First-principles data

formula  system  functional  remark  result
bare α-Al2O3(0001)  surface Al atom (bonded to 3 O, and to O of the adsorbate; 0.3 Å above the adsorbate-free surface's top heavy atom) beside intact adsorbed iPrOH, coverage 0.73 per nm²  PBEsol ΔSCF on r2SCAN+rVV10 geometries  -  core-level Al 2p3/2 binding-energy shift (relative to the substrate's own line) -0.01 eV
clean RuAl(110) surface  surface Al atom (bonded to 6 Ru and Al, and to F of the adsorbate; 0.1 Å above the adsorbate-free surface's top heavy atom) beside reacted WF6 (split into F4W (on Al and Ru) and 2 × F (on Al and Ru)), coverage 1.00 per nm²  PBEsol ΔSCF on r2SCAN+rVV10 geometries  its lab check passed, but had no case like this; other products may be lower  core-level Al 2p3/2 binding-energy shift (relative to the substrate's own line) 0.79 eV
AlN(0001), with three F for every four top Al atoms  surface Al atom (bonded to 3 N and F; 1.8 Å below the adsorbate-free surface's top heavy atom; Al-N 1.86 to 1.92 Å, Al-F 1.92 Å; one of 2 alike) beside reacted HCl (split into Cl (on Al) and H (on F)), coverage 1.00 per nm²  HSE06 ΔSCF on r2SCAN+rVV10 geometries  its lab check passed, but had no case like this; the slab has an unscreened polarization field; the slab's own field lowers the top's lines by roughly 0.55 eV against the substrate's; other products may be lower  core-level Al 2p3/2 binding-energy shift (relative to the substrate's own line) 0.94 eV
clean NiAl(110) surface  surface Al atom (bonded to 6 Ni and 2 Al, and to C and Al of the adsorbate; 0.3 Å above the adsorbate-free surface's top heavy atom) beside intact adsorbed AlMe3, coverage 1.08 per nm²  r2SCAN ΔSCF on r2SCAN+rVV10 geometries  its lab check passed, but had no case like this  core-level Al 2p3/2 binding-energy shift (relative to the substrate's own line) 0.27 eV; initial-state part of the Al 2p3/2 shift (relative to the substrate's own line) 0.33 eV; final-state (screening) part of the Al 2p3/2 shift (relative to the substrate's own line) -0.06 eV